Simulation summary

cobalt monosilicide (CoSi) (P213), freestanding (111) thin film (t = 1.27 nm), 20-atomic-layer film with inequivalent surfaces, Co termination on top, cleaved 0.71 Å above the next Si plane, at 300 K, current parallel to [10-1], atomic-sphere projection / r2SCAN meta-GGA (remark: magnetic here, unlike the bulk, perhaps spuriously; functionals differ widely on its moments) / ballistic conductance projected onto layer 7 from the top (Co), normalised to the total: 12.1 % / ballistic conductance projected onto layer 8 from the top (Si), normalised to the total: 0.2 % / ballistic conductance projected onto layer 9 from the top (Co), normalised to the total: 2.7 % / ballistic conductance projected onto layer 10 from the top (Si), normalised to the total: 0.6 % / ballistic conductance projected onto layer 11 from the top (Co), normalised to the total: 12.7 % / ballistic conductance projected onto layer 12 from the top (Si), normalised to the total: 0.4 %